LAK on r²SCAN geometries run on amorphous oxide of In and Zn in the atomic ratio 1:3, In atom (bonded to 6 O at 2.09 to 2.47 Å), quenched structure 7, no defects (remark: such values missed their lab check, which had only other elements; a learned potential made the glass; the sign means little, as η is near 1) finished: ¹¹⁵In NQCC (C_Q) = -203 MHz
HSE06 run on polar orthorhombic (Pca21) Hf0.5Zr0.5O2 with Se on 6.25% of the anion sites, stress-free, one quasi-random Hf16Zr16O60Se4 cell (remark: not checked against measurements) finished: B_H = 183 GPa, polycrystalline shear modulus in the Hill approximation = 79 GPa
r2SCAN run on polar orthorhombic (Pca21) HfO2 with Sr on 6.25% of the cation sites and compensating vacancies on 3.12% of the O sites, (001) film at 0% biaxial strain, one quasi-random Hf30Sr2O62 cell, uniform polarization reversal with oxygen crossing the cation planes, through Pbcm (remark: not checked against measurements) finished: energy barrier to polarisation reversal, ΔE_b = 154.6 meV per formula unit, end-point energy difference of the switching path (final minus initial) at fixed dopant arrangement = 0.0 meV per formula unit, half of the polarisation reversal 2P_s along the c-axis = 64.4 μC/cm²
transition-state theory on HSE06-D3(BJ)//r²SCAN+rVV10 run on otherwise hydrogen-covered AlN(0001) surface, reaction NH3(g) + C2H5* → NH2* + C2H6(g) (exchange with a surface group; the molecule's H atom bonds to the surface group's C atom, and the rest of the molecule stays on the surface) at a surface Al atom, H on 3 of every 4 surface atoms, including a neighbouring Al, 1.00 nm² slab cell (remark: not checked against measurements; a higher saddle may lie on the way; the barrier may be largely the molecule's release from another site) finished: log k (base 10, s⁻¹) referenced to the adsorbed state, T = 1100 °C = 8.0, log k (base 10, s⁻¹) referenced to the adsorbed state, T = 1350 °C = 8.8, log k (base 10, s⁻¹) referenced to the adsorbed state, T = 1600 °C = 9.4
LAK on r²SCAN geometries run on amorphous In-Ga oxide (In:Ga = 1:5), O atom (bonded to 2 In and 1 Ga; 2.59 Å from the defect) at an O vacancy with one H 3.0 Å away (charge -1; as H on metal; the missing O was bonded to 3 Ga; the metals nearest to the vacant site are Ga at 1.4 Å, Ga at 1.7 Å, Ga at 2.2 Å, Ga at 3.5 Å and Ga at 3.5 Å) (remark: such values missed their lab check; a learned potential made the glass; metals trap two of the electrons, and in HSE06 such forms are almost never as stable as charge +1; includes a lasting rearrangement of the glass) finished: oxygen-17 quadrupolar coupling C_Q = 5.65 MHz
r²SCAN molecular dynamics run on Si(111), with one CH3 on each top Si atom, one impact of a neutral 50 eV Ar atom, incident along the normal, aimed at a point 0.1 Å from the highest Si atom, on a line that passes 0.96 Å from H 2.3 Å above the top and 0.99 Å from H 2.3 Å above the top, slab at 0 K (remark: not checked against measurements; a longer run might end differently; one trajectory, not a mean) finished: z_top − z_Ar for the Ar that stays, relaxed, with z_top the host's highest atom = -3.5 Å, distance from the Ar that stays to the nearest H atom (after relaxing) = 2.87 Å, post-relaxation number of broken bonds between the remaining slab atoms = 10, number of bonds formed in the slab between the remaining atoms after relaxation = 12
r²SCAN+rVV10 run on α-cristobalite SiO2(101) with 4.9 single silanols per nm², band of the bend of OH bonded to Hf and Si (one mode per cell) at the reacting site after the step O-H* + Hf(OEt)4 → O-Hf(OEt)3* + EtOH, 1.6 nm² cell (remark: the product may have lower forms) finished: share of the assigned vibration in the band = 62 %
HSE06 on r²SCAN geometries run on rhodium interstitial in amorphous ZnSnO3, q = +3, midgap Fermi level, mean over the most stable site in each supercell (remark: not checked against measurements; a learned potential made the glass) finished: insertion energy relative to an isolated Rh atom = -6.08 eV
rev-vdW-DF2 run on single V adatom on 1L-MoSe2 (remark: the same calculation in r2SCAN+rVV10 missed its lab check on metal adatoms; a closer site of lower spin may have been missed) finished: E_ad, free-atom reference (negative for exothermic adsorption) = -2.153 eV
PBEsol on HSE06 geometries run on baddeleyite-type HfO2, N_i–Ti_Hf, charge +2, spin 1/2, about C1 symmetry, nucleus: N with 2 O at 1.35 to 1.36 Å, 3 Hf at 2.43 to 2.93 Å and 1 Ti at 2.59 Å, part of the defect and with the most spin finished: ¹⁴N isotropic hyperfine coupling constant = 26.6 MHz, dipolar hyperfine coupling T of ¹⁴N (A∥ = A_iso + 2T) = 37.5 MHz, e²Qq/h (¹⁴N) = 4.97 MHz, integrated spin magnetization in the atom's Voronoi volume = 0.607 electrons
r2SCAN run on zinc indium gallium oxide (ZnInGaO4) (R3m, No. 160), Gd_Zn, ordered host, defect in charge state +1 finished: nearest-neighbor Gd–O distance = 2.15 Å, Gd–O stretching force constant for the nearest O atom = 10.0 eV/Å², 2nd to 4th shortest Gd–O interatomic distance = 2.17 Å, bond-stretching force constant between gadolinium and each of its 2nd to 4th closest oxygen atoms = 9.9 eV/Å², 5th shortest Gd–O interatomic distance = 2.44 Å, k_stretch(Gd–O) for the 5th nearest O = 1.8 eV/Å²
rev-vdW-DF2 run on H loss from SiH2Cl2* to give SiHCl2* and H* on the Si-terminated (110) facet of Mo3Si already carrying 14.8 F adatoms per nm², periodic surface cell of 1.35 square nanometres (remark: this method missed its lab check on clean surfaces' barriers; the surface itself rearranges; the layer rearranges into a lower form than its reference; it may split as it lands; the layer has a lower arrangement that the search missed; counts from the reactant's rearranged layer; may include a further rebuilding of the surface) finished: activation barrier relative to the adsorbed reactant = 1.47 eV
PBEsol run on Ru substituting for Al at the coincidence interface of NiAl(110) with Ta-terminated WC-type TaN(0001), one solute atom per 1.51 nm², matched at 13:20 surface cells, rotated by 16.1°, TaN strained by 1.5% and -0.6% (remark: not checked against measurements; an idealized interface, with no sites tried inside the TaN) finished: min E_seg vs. substitutional solute in bulk NiAl (E_seg < 0: segregation favored) = -1.55 eV
r²SCAN with semicore states run on amorphous oxide of Ga and Zn in the atomic ratio 1:1, Zn atom (bonded to 5 O at 2.02 to 2.18 Å), quenched structure 8, no defects (remark: such values missed their lab check; a learned potential made the glass) finished: ⁶⁷Zn quadrupolar coupling constant C_Q = 16.2 MHz
transition-state theory on HSE06-D3(BJ)//r²SCAN+rVV10 run on (2×1) Si0.5Ge0.5(100) with one hydrogen atom chemisorbed on each atom of the surface dimers, etch step (*Ge)2(*SiH)Ge• + IF5(g) → (*Ge)2(*SiH)GeF + IF4(g) (the dangling bond taking F from IF5), lateral cell size: 1.22 nm² (remark: this method missed its lab check on barriers; a barrierless path may exist; one random arrangement of the alloy; semilocal DFT tends to lower or remove radicals' barriers) finished: base-10 logarithm of the reaction rate in s⁻¹ per unoccupied site, starting from the gaseous reactant at 1 Torr and 25 °C = 3.8, base-10 logarithm of the reaction rate in s⁻¹ per unoccupied site, starting from the gaseous reactant at 1 Torr and 250 °C = 3.2, base-10 logarithm of the reaction rate in s⁻¹ per unoccupied site, starting from the gaseous reactant at 1 Torr and 600 °C = 3.1, decadic logarithm of the barrier-crossing rate constant in s⁻¹ from the adsorbed state at 25 °C = 9.4, decadic logarithm of the barrier-crossing rate constant in s⁻¹ from the adsorbed state at 250 °C = 11.1, decadic logarithm of the barrier-crossing rate constant in s⁻¹ from the adsorbed state at 600 °C = 12.0
optB86b-vdW run on bilayer of WSiGeN4 (N-Si-N-W-N-Ge-N from the bottom) on WSi2N4 in AbBcBbA CaAbAaC stacking, bottom-up stacking notation, uppercase anions, strained into a commensurate 1×1 cell (remark: not checked against measurements) finished: E_VBM − E_vac (top side) = -5.783 eV, CBM energy referenced to the top-surface vacuum level = -4.048 eV
rev-vdW-DF2 run on pristine (0001) facet of Ru, ordered monolayer of the sulfonic acid C10H5F17O3S (R-SO3H → RSO3* + ½ H2, R = 1H,1H,2H,2H-perfluorodecyl), molecules packed at 2.65 per nm², 1 to a cell (remark: this kind of calculation missed its lab check; such tilts were far too large) finished: chain tilt angle from the surface normal = 48 deg
r²SCAN with HSE06 band edges run on ferroelectric SrBi2Ta2O9, Ru_Bi (remark: less sure for a partly filled d or f shell; a charge may not be stable; the host's gap is unsure) finished: ε(4+/3+) − E_v = 1.16 eV, E_c − ε(4+/3+) = 2.61 eV, ε(3+/2+) − E_v = 1.35 eV, E_c − ε(3+/2+) = 2.42 eV
r2SCAN run on niobium phosphide (NbP) (I4_1md, No. 109), NbAs-type crystal, [110] shear loading on (001), cell otherwise free to relax finished: stored elastic energy under 21% shear deformation = 218.2 meV atom⁻¹, stored elastic energy under 24.5% shear deformation = 279.1 meV atom⁻¹, stored elastic energy under 28% shear deformation = 336.7 meV atom⁻¹
HSE06-D3//r²SCAN+rVV10 run on CHF3 on the bare MgO(100) surface, molecularly adsorbed at 0.71 per nm² (remark: not checked against measurements) finished: electronic adsorption energy ΔE_ads, exothermic negative = -0.33 eV
RPBE run on diffusion of the interstitial C along the coincidence interface of Al3Sc(111) with Si-terminated 3C-SiC(111), lattices matched 4:13 by surface cells, in-plane rotation 13.9°, SiC lattice strained to fit by 4.1% and 4.1% (remark: the same calculation in r2SCAN missed its lab check; an idealized interface) finished: migration activation energy E_a,m parallel to [10-1] = 1.70 eV, migration activation energy E_a,m parallel to [-12-1] = 1.70 eV, lowest activation energy for migration along the boundary minus that in the bulk = -0.05 eV, migration barrier in the easiest direction minus the bulk's, plus the segregation energy = -0.66 eV
r²SCAN ΔSCF on r²SCAN+rVV10 geometries run on bixbyite-phase In2O3(111) after hydroxylation, with 3.4 OH/nm² in bridging positions, In atom (in C2H6InO3; bonded to 2 C, and to 2 O of the surface) of the adsorbed product of the step O-InMe2* + O3 → O-InMe(CH2-OOOH)* (earlier: InMe3 binds at O-H and loses Me as CH4), adsorbed at an areal density of 0.56/nm² (remark: its lab check passed, but had no case like this; its calibration, in a metal, may not carry over; the product may have lower forms) finished: In 3d5/2 binding energy (referenced to the vacuum level of the adsorbate-free surface, calibrated to one measured line) = 449.23 eV
r2SCAN run on Ge, Li_i–V_Ge, total spin moment of 2 μB in the -1 charge state and 1 μB in the -2 charge state (remark: the spin is unsure; depends on the cell's size; less sure for a partly filled level; such energies were too low in their lab check) finished: vertical luminescence energy for conduction-band electron capture, initial defect charge -1 = 0.17 eV, Franck-Condon photoionization energy for electron release from charge -2 = 0.23 eV, vertical emission energy for recombination of a valence band hole with the defect in charge state -2 = 0.21 eV, vertical valence-band-to-defect transition energy, initial charge -1 = 0.28 eV
r²SCAN ΔSCF on r²SCAN+rVV10 geometries run on hydroxylated α-Al2O3(1-102) (4.1 terminal OH/nm², 4.1 bridging OH/nm²), C atom (in CH3; bonded to 3 H, and to Al of the surface) of reacted AlMe3 (split into C2H6Al (on Al and O) and CH3 (on Al)), adsorbed at an areal density of 0.82/nm² (remark: its lab check passed, but had no case like this; other products may be lower) finished: C 1s binding energy (referenced to the vacuum level of the adsorbate-free surface, calibrated to one measured line) = 287.51 eV
binary-encounter-Bethe (BEB) theory on G0W0 levels//ωB97X-D3(BJ) run on gaseous Ta(NtBu)F, name: (tert-butylimido)fluorotantalum (remark: not checked against measurements; spin-contaminated) finished: maximum total electron-impact ionization cross section = 20.5 Å², E(σ_max) for electron-impact ionization = 72 eV
rev-vdW-DF2 run on TaBr adsorbed on Si-terminated TaSi2(10-12) precovered with 3.9 Cl per nm², 1.53 nm² cell (remark: the layer rearranges into a higher form than its reference, and a lower one may exist) finished: Bader charge on the adsorbate (net) = 0.53 e, work function change upon adsorption, ΔΦ = 0.27 eV, harmonic ν_max of the adsorbate = 257 cm^-1
HSE06-D3(BJ)//r²SCAN+rVV10 run on clean As-terminated Si(001)-(2×1), neutral Pb atom on Si's site, 2.36 nm² simulation cell (remark: r2SCAN+rVV10 missed its lab check) finished: second-layer (first subsurface layer) segregation energy, referenced to the ninth layer, negative if favourable = -0.57 eV, segregation energy from layer 9 to layer 3 (between dimer rows), negative if favorable = -0.47 eV, energy change on moving the atom from the ninth to the fourth layer, between dimer rows = -0.34 eV, E_seg, 9th → 4th layer, under a dimer row (negative if favorable) = 0.27 eV, segregation energy to the 6th atomic layer from the 9th (negative = energetically favored) = -0.02 eV
DD-PBE0 on HSE06 geometries run on ordered Hf0.5Zr0.5O2 (Pc, No. 7), Y_Hf–Al_Hf, polar orthorhombic phase, Hf and Zr in alternate (001) planes, charge -1, spin 1/2, about C1 symmetry, nucleus: Zr with 7 O at 2.06 to 2.33 Å, 3.62 Å from the atom with the most spin (remark: this charge is never the stable one) finished: ⁹¹Zr quadrupole coupling constant C_Q = -28.8 MHz, integrated spin magnetization in the atom's Voronoi volume = -0.001 electrons
harmonic transition-state theory on r²SCAN+rVV10//rev-vdW-DF2 run on I loss from AlI3* to give AlI2* and I* on the Al-terminated (110) facet of Al3Ta already carrying 8.6 Cl adatoms per nm², periodic surface cell of 1.4 square nanometres (remark: the same calculation in rev-vdW-DF2 missed its lab check on clean surfaces' barriers; the layer has a lower arrangement that the search missed; the surface itself rearranges; counts from the reactant's rearranged layer; may include a further rebuilding of the surface; may be too fast, as any rise to the separated fragments isn't counted) finished: log10(reaction probability per collision from the gas) at 300 °C, site blocking by the layer ignored = -9.6
r²SCAN ΔSCF on r²SCAN+rVV10 geometries run on clean (001)-oriented monoclinic ZrO2 surface, C atom (in C5H7O2; bonded to O and 2 C; one of 2 alike) of reacted acetylacetone (enol) (split into C5H7O2 (on Zr) and H (on O)), adsorbed at an areal density of 0.93/nm² (remark: not checked against measurements; the surface is metastable, as it has a lower form; other products may be lower; less sure, as electrons probably drifted into a level that the hole pulls down) finished: C 1s core-level shift (CLS) vs. C bonded to O and 2 C in gas-phase Hacac (C–O 1.25 Å, C–C 1.43–1.50 Å) = 0.07 eV, final-state (screening) part of the C 1s shift (relative to C bonded to O and 2 C in gaseous Hacac, C-O 1.25 Å, C-C 1.43 to 1.50 Å) = -1.49 eV
r2SCAN run on 4H-SiC, O_C–Al_Si, 4H polytype, +1 charge state, Si site with 4 C neighbors at 1.88–1.89 Å and C site with 4 Si neighbors at 1.88–1.90 Å finished: mean Bader charge on 2 C atoms at 3.9 Å from the defect centre = -2.73 e, mean Bader charge on 3 Si atoms at 3.9 Å from the defect centre = 2.74 e
r²SCAN+rVV10 run on θ-TaN(0001), with a full layer of NH in the places of the next N, Mo atom (in ClMoO2; bonded to 2 O and Cl, and to N of the surface) of the adsorbed product of the step N-H* + MoO2Cl2 → N-MoO2Cl* + HCl, coverage 1.12 per nm² (remark: an idealized termination; the program warned about the relaxation's electronic state; the product may have lower forms) finished: bond length d(Mo-O) = 1.71 Å, bond length d(Mo-Cl) = 2.32 Å, bond length between adsorbate Mo and surface N = 1.87 Å, vertical position with respect to the top non-H surface atom prior to adsorption = 1.9 Å